Simulation summary

Calculations on an In atom (bonded to 6 O; 3.70 Å from the defect) at interstitial H (charge -1; as H on metal; nearest metals In at 1.8 Å, Zn at 2.0 Å, Ga at 2.9 Å, Ga at 3.0 Å and Ga at 3.2 Å) in a-InGaZnO₄ with HSE06 on r²SCAN geometries (remark: such values missed their lab check, which had only other elements; a learned potential made the glass; usually not the lowest form at this charge; includes a lasting rearrangement of the glass) yield a quadrupole coupling C_Q of ¹¹⁵In of -148 MHz.